Simulation summary

ScCo2Si2 in I4/mmm ((111) top surface, current along [1-10], single crystal with fully diffuse surfaces) was studied in r²SCAN + a Boltzmann size-effect model (remark: not checked against measurements; its bulk resistivity comes from a calculation that missed its lab check), where its resistivity of a 5 nm wide square wire at 295 K equals 57.0 μΩ·cm, its resistivity of a 10 nm wide square wire at 295 K equals 37.7 μΩ·cm and its resistivity of a 20 nm wide square wire at 295 K equals 27.8 μΩ·cm.
Ni2B in I4/mcm ((111) top surface, current along [10-1], single crystal with fully diffuse surfaces) was studied in r²SCAN + a Boltzmann size-effect model (remark: not checked against measurements; its bulk resistivity comes from a calculation that missed its lab check), where its resistivity of a 5 nm wide square wire at 295 K equals 23.3 μΩ·cm, its resistivity of a 10 nm wide square wire at 295 K equals 15.7 μΩ·cm and its resistivity of a 20 nm wide square wire at 295 K equals 11.7 μΩ·cm.
LiRhAl2 in Fm-3m (J ⟂ [10-1] within the (111) surface plane, single crystal, Fuchs-Sondheimer-type diffuse surfaces with p = 0) was studied in r²SCAN + a Boltzmann size-effect model (remark: not checked against measurements; its bulk resistivity comes from a calculation that missed its lab check), where its resistivity of a 5 nm wide square wire at 295 K equals 24.8 μΩ·cm, its resistivity of a 10 nm wide square wire at 295 K equals 16.5 μΩ·cm and its resistivity of a 20 nm wide square wire at 295 K equals 12.4 μΩ·cm.
FeB-type TiB (J ⟂ [010] within the (100) surface plane, single crystal, Fuchs-Sondheimer-type diffuse surfaces with p = 0) was studied in r²SCAN + a Boltzmann size-effect model (remark: not checked against measurements; its bulk resistivity comes from a calculation that missed its lab check), where its resistivity of a 5 nm wide square wire at 295 K equals 56.8 μΩ·cm, its resistivity of a 10 nm wide square wire at 295 K equals 38.6 μΩ·cm and its resistivity of a 20 nm wide square wire at 295 K equals 29.8 μΩ·cm.
Within r²SCAN + a Boltzmann size-effect model, ZrNi2Al5 in I4/mmm (single-crystalline, (100) top surface, I ∥ [010], specularity parameter p = 0 at all surfaces) (remark: not checked against measurements; its bulk resistivity comes from a calculation that missed its lab check) is found to have a resistivity of a 5 nm wide square wire at 295 K of 34.1 μΩ·cm, a resistivity of a 10 nm wide square wire at 295 K of 22.6 μΩ·cm and a resistivity of a 20 nm wide square wire at 295 K of 16.7 μΩ·cm.
Within r²SCAN + a Boltzmann size-effect model, V3B4 in Immm (J ⟂ [100] within the (001) surface plane, single crystal, Fuchs-Sondheimer-type diffuse surfaces with p = 0) (remark: not checked against measurements; its bulk resistivity comes from a calculation that missed its lab check) is found to have a resistivity of a 5 nm wide square wire at 295 K of 32.3 μΩ·cm, a resistivity of a 10 nm wide square wire at 295 K of 21.7 μΩ·cm and a resistivity of a 20 nm wide square wire at 295 K of 16.2 μΩ·cm.
tetragonal WSi2 in I4/mmm (J ⟂ [100] within the (001) surface plane, single crystal, Fuchs-Sondheimer-type diffuse surfaces with p = 0) was studied in r²SCAN + a Boltzmann size-effect model (remark: not checked against measurements; its bulk resistivity comes from a calculation that missed its lab check), where its resistivity of a 5 nm wide square wire at 295 K equals 91.4 μΩ·cm, its resistivity of a 10 nm wide square wire at 295 K equals 54.0 μΩ·cm and its resistivity of a 20 nm wide square wire at 295 K equals 34.0 μΩ·cm.
L10 PtZn (single-crystalline, (001) top surface, I ∥ [100], specularity parameter p = 0 at all surfaces) was studied in r²SCAN + a Boltzmann size-effect model (remark: not checked against measurements; its bulk resistivity comes from a calculation that missed its lab check), where its resistivity of a 5 nm wide square wire at 295 K equals 35.5 μΩ·cm, its resistivity of a 10 nm wide square wire at 295 K equals 20.0 μΩ·cm and its resistivity of a 20 nm wide square wire at 295 K equals 11.9 μΩ·cm.
Within r²SCAN + a Boltzmann size-effect model, beta-MoB (J ⟂ [100] within the (011) surface plane, single crystal, Fuchs-Sondheimer-type diffuse surfaces with p = 0) (remark: not checked against measurements; its bulk resistivity comes from a calculation that missed its lab check) is found to have a resistivity of a 5 nm wide square wire at 295 K of 25.8 μΩ·cm, a resistivity of a 10 nm wide square wire at 295 K of 18.9 μΩ·cm and a resistivity of a 20 nm wide square wire at 295 K of 15.4 μΩ·cm.
Within r²SCAN + a Boltzmann size-effect model, L12 TiIr3 (J ⟂ [001] within the (110) surface plane, single crystal, Fuchs-Sondheimer-type diffuse surfaces with p = 0) (remark: not checked against measurements; its bulk resistivity comes from a calculation that missed its lab check) is found to have a resistivity of a 5 nm wide square wire at 295 K of 29.0 μΩ·cm, a resistivity of a 10 nm wide square wire at 295 K of 20.7 μΩ·cm and a resistivity of a 20 nm wide square wire at 295 K of 16.5 μΩ·cm.
Al in Fm-3m (J ⟂ [10-1] within the (111) surface plane, single crystal, Fuchs-Sondheimer-type diffuse surfaces with p = 0) was studied in r²SCAN + a Boltzmann size-effect model (remark: not checked against measurements), where its resistivity of a 5 nm wide square wire at 295 K equals 12.2 μΩ·cm, its resistivity of a 10 nm wide square wire at 295 K equals 7.17 μΩ·cm and its resistivity of a 20 nm wide square wire at 295 K equals 4.63 μΩ·cm.
Al3Ir in P6_3/mmc (single-crystalline, (0001) top surface, I ∥ [11-20], specularity parameter p = 0 at all surfaces) was studied in r²SCAN + a Boltzmann size-effect model (remark: not checked against measurements; its bulk resistivity comes from a calculation that missed its lab check; the lattice has imaginary phonons at 295 K in one or more functionals), where its resistivity of a 5 nm wide square wire at 295 K equals 113 μΩ·cm, its resistivity of a 10 nm wide square wire at 295 K equals 70.5 μΩ·cm and its resistivity of a 20 nm wide square wire at 295 K equals 47.3 μΩ·cm.
rock-salt SnAs in Fm-3m ((110) top surface, current along [1-10], single crystal with fully diffuse surfaces) was studied in r²SCAN + a Boltzmann size-effect model (remark: not checked against measurements; its bulk resistivity comes from a calculation that missed its lab check; the phonons aren't converged), where its resistivity of a 5 nm wide square wire at 295 K equals 30.4 μΩ·cm, its resistivity of a 10 nm wide square wire at 295 K equals 19.6 μΩ·cm and its resistivity of a 20 nm wide square wire at 295 K equals 14.2 μΩ·cm.
Ti3SiC2 in P63/mmc ((11-20) top surface, current in that plane and perpendicular to [1-100], single crystal with fully diffuse surfaces) was studied in r²SCAN + a Boltzmann size-effect model (remark: not checked against measurements; its bulk resistivity comes from a calculation that missed its lab check), where its resistivity of a 5 nm wide square wire at 295 K equals 42.6 μΩ·cm, its resistivity of a 10 nm wide square wire at 295 K equals 33.9 μΩ·cm and its resistivity of a 20 nm wide square wire at 295 K equals 28.9 μΩ·cm.
Ti2SnC MAX phase (orientation-averaged, single crystal, diffuse surface scattering (p = 0)) was studied in r²SCAN + SOC + a Boltzmann size-effect model (remark: not checked against measurements; its bulk resistivity comes from a calculation that missed its lab check), where its resistivity of a 5 nm wide square wire at 295 K equals 51.7 μΩ·cm, its resistivity of a 10 nm wide square wire at 295 K equals 33.9 μΩ·cm, its resistivity of a 20 nm wide square wire at 295 K equals 25.0 μΩ·cm and its resistivity of a 50 nm wide square wire at 295 K equals 20.0 μΩ·cm.
CrB-type VB in Cmcm (orientation-averaged, single crystal, diffuse surface scattering (p = 0)) was studied in RPBE + a Boltzmann size-effect model (remark: not checked against measurements; its bulk resistivity comes from a calculation that missed its lab check), where its resistivity of a 5 nm wide square wire at 295 K equals 38.2 μΩ·cm, its resistivity of a 10 nm wide square wire at 295 K equals 24.5 μΩ·cm, its resistivity of a 20 nm wide square wire at 295 K equals 17.4 μΩ·cm and its resistivity of a 50 nm wide square wire at 295 K equals 13.2 μΩ·cm.
Within r²SCAN + a Boltzmann size-effect model, beta-ZrSi in Cmcm (J ⟂ [100] within the (011) surface plane, single crystal, Fuchs-Sondheimer-type diffuse surfaces with p = 0) (remark: not checked against measurements; its bulk resistivity comes from a calculation that missed its lab check) is found to have a resistivity of a 5 nm wide square wire at 295 K of 55.9 μΩ·cm, a resistivity of a 10 nm wide square wire at 295 K of 34.7 μΩ·cm and a resistivity of a 20 nm wide square wire at 295 K of 23.9 μΩ·cm.
Within r²SCAN + a Boltzmann size-effect model, Cu3Au-type ZrIr3 (J ⟂ [001] within the (110) surface plane, single crystal, Fuchs-Sondheimer-type diffuse surfaces with p = 0) (remark: not checked against measurements; its bulk resistivity comes from a calculation that missed its lab check) is found to have a resistivity of a 5 nm wide square wire at 295 K of 26.3 μΩ·cm, a resistivity of a 10 nm wide square wire at 295 K of 17.8 μΩ·cm and a resistivity of a 20 nm wide square wire at 295 K of 13.4 μΩ·cm.
RhTe in P63/mmc ((10-11) top surface, current along [-12-10], single crystal with fully diffuse surfaces) was studied in r²SCAN + a Boltzmann size-effect model (remark: not checked against measurements; its bulk resistivity comes from a calculation that missed its lab check), where its resistivity of a 5 nm wide square wire at 295 K equals 57.8 μΩ·cm, its resistivity of a 10 nm wide square wire at 295 K equals 42.0 μΩ·cm and its resistivity of a 20 nm wide square wire at 295 K equals 34.5 μΩ·cm.
Within r²SCAN + a Boltzmann size-effect model, LiRuGa2 in Fm-3m (orientation-averaged, single crystal, diffuse surface scattering (p = 0)) (remark: not checked against measurements; its bulk resistivity comes from a calculation that missed its lab check) is found to have a resistivity of a 5 nm wide square wire at 295 K of 40.1 μΩ·cm, a resistivity of a 10 nm wide square wire at 295 K of 31.3 μΩ·cm, a resistivity of a 20 nm wide square wire at 295 K of 27.1 μΩ·cm and a resistivity of a 50 nm wide square wire at 295 K of 24.7 μΩ·cm.
MnP-type NiSi in Pnma ((011) top surface, current along [100], single crystal with fully diffuse surfaces) was studied in r²SCAN + a Boltzmann size-effect model (remark: not checked against measurements; its bulk resistivity comes from a calculation that missed its lab check), where its resistivity of a 5 nm wide square wire at 295 K equals 20.9 μΩ·cm, its resistivity of a 10 nm wide square wire at 295 K equals 15.3 μΩ·cm and its resistivity of a 20 nm wide square wire at 295 K equals 12.2 μΩ·cm.
fcc Pb (single-crystalline, (001) top surface, I ∥ [110], specularity parameter p = 0 at all surfaces) was studied in r²SCAN + a Boltzmann size-effect model (remark: not checked against measurements; the phonons aren't converged; the lattice has imaginary phonons at 295 K in one or more functionals), where its resistivity of a 5 nm wide square wire at 295 K equals 34.8 μΩ·cm, its resistivity of a 10 nm wide square wire at 295 K equals 25.8 μΩ·cm and its resistivity of a 20 nm wide square wire at 295 K equals 21.5 μΩ·cm.
Ni5Al3 in Cmmm ((011)-oriented top face, current direction [100], single-crystalline, specularity p = 0, a axis shorter than b) was studied in r²SCAN + a Boltzmann size-effect model (remark: not checked against measurements; its bulk resistivity comes from a calculation that missed its lab check), where its resistivity of a 5 nm wide square wire at 295 K equals 33.9 μΩ·cm, its resistivity of a 10 nm wide square wire at 295 K equals 22.3 μΩ·cm and its resistivity of a 20 nm wide square wire at 295 K equals 16.3 μΩ·cm.
Within r²SCAN + a Boltzmann size-effect model, PdAl2 in Fm-3m (single-crystalline, (111) top surface, I ∥ [10-1], specularity parameter p = 0 at all surfaces) (remark: not checked against measurements; its bulk resistivity comes from a calculation that missed its lab check) is found to have a resistivity of a 5 nm wide square wire at 295 K of 23.5 μΩ·cm, a resistivity of a 10 nm wide square wire at 295 K of 14.7 μΩ·cm and a resistivity of a 20 nm wide square wire at 295 K of 10.2 μΩ·cm.